First-principles data

aminated m-HfO$_2$(001) (3.8 μ-NH$_2$ and 3.8 μ-OH per nm²), reaction C4H9S* + H* → BuSH at a full inhibitor layer of butanethiol (bound by BuSH + NH2* → C4H9S* + NH3; 3.8 per nm²), 1.06 nm² supercell by r2SCAN+rVV10 (remark: this method missed its lab check on layers' densities and losses; the slab has a lower form) → ΔE$_{rxn}$ to the adsorbed products 0.59 eV, reaction energy with products at infinite separation 1.84 eV, ΔE$_{des}$ (gaseous product) 1.25 eV